Computed values

When pyrite-type PdAs<sub>2</sub>(100)/tetragonal K<sub>2</sub>UO<sub>4</sub>(001) is calculated with r²SCAN+rVV10 (remark: this method failed a lab check: work of separation), the interface separation energy is 0.402 J/m2.

We ran r²SCAN+rVV10 on P4/nmm BiOCl(001) on Fdd2 PtF4(010) and found that its interface separation energy is 0.218 J/m2, its d<sub>min</sub> (film–substrate) is 2.86 Å and its interface dipole Δ is -1.40 eV.

When P42/m La2Pd2O5(100) on P63/mmc WSe2(0001) is calculated with r²SCAN+rVV10, the interface separation energy is 0.405 J/m2, the d<sub>min</sub> (film–substrate) is 2.98 Å and the interface dipole Δ is -0.125 eV.

We ran r²SCAN+rVV10 on fcc Cu(111)/orthorhombic SrGa<sub>2</sub>Te<sub>4</sub>(010) (remark: this method failed a lab check: work of separation) and found that its interface separation energy is 0.771 J/m2.